| formula | symmetry | functional | G [GPa] | modulus of elasticity [GPa] | Poisson's ratio σ | mass per unit volume [g/cm³] | bulk modulus [GPa] | A^U |
|---|---|---|---|---|---|---|---|---|
| LuPt intermetallic | Pnma | DFT (r2SCAN) | 37.6 | 102 | 0.36 | 14.8 | 117 | 0.87 |
| Y4SnSbSe2 | P2/m | r2SCAN+rVV10 | 43.1 | 107 | 0.24 | 5.83 | 68.9 | 0.93 |